Computed values

r²SCAN predicts that an O atom (bonded to 1 Ga and 2 Zn; 3.11 Å from the defect) at interstitial H (charge -1; as H on metal; nearest metals Zn at 1.7 Å, Zn at 1.8 Å, Zn at 1.9 Å, Zn at 2.6 Å and Zn at 3.3 Å) in a-Ga-Zn-O (cation ratio Ga:Zn = 1:2) (remark: such values missed their lab check; a learned potential made the glass; usually not the lowest form at this charge) has a ¹⁷O C_Q of -4.92 MHz and an EFG asymmetry parameter η of 0.81.

r2SCAN with semicore states gives an O atom (bonded to 1 In, 2 Ga and 1 Zn at 1.86 to 2.33 Å) in amorphous multicomponent oxide with In, Ga and Zn cations in a mole ratio of 2:3:1 (defect-free quenched configuration #7) (remark: such values missed their lab check; a learned potential made the glass) a ¹⁷O C_Q of -3.03 MHz.

LAK on r2SCAN geometries predicts that an O atom (bonded to 2 Ga and 1 Zn; 3.72 Å from the defect) at an O vacancy holding two H (charge 0; as two H on metals; the missing O was bonded to 2 Ga and 2 Zn; nearest metals Zn at 1.7 Å, Ga at 2.0 Å, Ga at 2.2 Å, Zn at 2.4 Å and Zn at 3.5 Å) in a-Ga-Zn-O (cation ratio Ga:Zn = 2:1) (remark: such values missed their lab check; a learned potential made the glass) has a ¹⁷O C_Q of 6.21 MHz.

HSE06 on r2SCAN geometries gives an O atom (bonded to 3 Ga; 2.62 Å from the defect) at an O vacancy (charge +2; the missing O was bonded to 2 Ga and 1 Zn; nearest metals Ga at 2.2 Å, Zn at 2.5 Å, Ga at 2.9 Å, Ga at 3.0 Å and Ga at 3.2 Å) in amorphous multicomponent oxide with In, Ga and Zn cations in a mole ratio of 1:4:1 (remark: such values missed their lab check; a learned potential made the glass; includes a lasting rearrangement of the glass) a ¹⁷O C_Q of 5.82 MHz.

HSE06 on r2SCAN geometries predicts that an O atom (bonded to 1 Ga and 2 Zn; 3.53 Å from the defect) at an O vacancy with one H 2.5 Å away (charge -1; as H on metal; the missing O was bonded to 1 Ga and 3 Zn; the metals nearest to the vacant site are Ga at 1.6 Å, Zn at 1.6 Å, Zn at 1.7 Å, Zn at 2.5 Å and Ga at 3.2 Å) in a-Ga-Zn-O (cation ratio Ga:Zn = 1:5) (remark: such values missed their lab check; a learned potential made the glass; metals trap two of the electrons, and in HSE06 such forms are almost never as stable as charge +1) has a ¹⁷O C_Q of 3.83 MHz.

r2SCAN with semicore states predicts that an O atom (bonded to 3 In and 1 Zn at 2.07 to 2.23 Å) in a-In-Zn-O (cation ratio In:Zn = 5:1) (defect-free quenched configuration #4) (remark: such values missed their lab check; a learned potential made the glass) has a ¹⁷O C_Q of 1.18 MHz.

r²SCAN gives an O atom (bonded to 1 In and 3 Zn; 2.50 Å from the defect) at an O vacancy holding one H (charge -1; as H on metal; the missing O was bonded to 1 In, 1 Ga and 1 Zn; nearest metals Zn at 1.5 Å, Ga at 1.8 Å, In at 2.0 Å, Ga at 2.7 Å and Zn at 3.5 Å) in amorphous multicomponent oxide with In, Ga and Zn cations in a mole ratio of 2:1:1 (remark: such values missed their lab check; a learned potential made the glass; the structure isn't a minimum in HSE06; it may ionize in a larger cell; metals trap two of the electrons, and in HSE06 such forms are almost never as stable as charge +1) a ¹⁷O C_Q of -2.52 MHz and an EFG asymmetry parameter η of 0.18.

r2SCAN with semicore states predicts that an O atom (bonded to 2 In and 2 Zn at 2.00 to 2.23 Å) in a-In-Zn-O (cation ratio In:Zn = 1:1) (defect-free quenched configuration #6) (remark: such values missed their lab check; a learned potential made the glass) has a ¹⁷O C_Q of -1.50 MHz.